Simulation summary

| compound | space group | case | method | result |
|---|---|---|---|---|
| (100)-oriented orthorhombic copper germanium selenide surface | - | 4.0 Å thick layer | GGA-PBE | average distance from each atom to its closest neighbor 2.346 Å; vertical distance between the film's topmost and bottommost nuclei 2.547 Å; shortest interatomic contact 2.332 Å |
| TiPBr | P3m1 | sheet, 1 layer | r2SCAN+D3(BJ) | average distance from each atom to its closest neighbor 2.495 Å; vertical distance between the top and bottom atoms 3.007 Å; unit-cell edge length a 3.546 Å |
| rock-salt HfN | Fm-3m | (001) surface, 11.3 Å film | GGA-PBE | average distance from each atom to its closest neighbor 2.233 Å; vertical distance between the film's topmost and bottommost nuclei 9.268 Å; shortest interatomic contact 2.175 Å |
| (100)-oriented Ge1 Ni1 Pt1 Si1 surface | Pmn2_1, #31 | 7.1 Å thick layer | GGA-PBE | average distance from each atom to its closest neighbor 2.347 Å; vertical distance between the film's topmost and bottommost nuclei 5.696 Å; shortest interatomic contact 2.239 Å |
| (100)-oriented In1 N5 Sc2 Y2 surface | C2/m, #12 | 9.4 Å thick layer | LDA | average distance from each atom to its closest neighbor 2.129 Å; vertical distance between the film's topmost and bottommost nuclei 8.120 Å; shortest interatomic contact 1.990 Å |
| (10-10)-oriented Hf1 N3 Ti2 surface | P-3m1, #164 | 10.7 Å thick layer | GGA-PBE | average distance from each atom to its closest neighbor 2.060 Å; vertical distance between the film's topmost and bottommost nuclei 9.482 Å; shortest interatomic contact 1.963 Å |
| (11-20)-oriented C2 Mo1 Si1 surface | P6_3mc, #186 | 7.7 Å thick layer | GGA-PBEsol | average distance from each atom to its closest neighbor 1.888 Å; vertical distance between the film's topmost and bottommost nuclei 6.538 Å; shortest interatomic contact 1.799 Å |
| (100)-oriented Fe1 Ge2 Pd1 Sr1 surface | I-4m2, #119 | 4.2 Å thick layer | GGA-PBEsol | average distance from each atom to its closest neighbor 2.536 Å; vertical distance between the film's topmost and bottommost nuclei 2.469 Å; shortest interatomic contact 2.390 Å |